First-principles data

HSEsol predicts that SrY2S3 (Immm) (remark: doubtful: it includes the strain energy of another functional's geometry) has an E − E(P-3m1, form 1) of 34.81 meV per atom.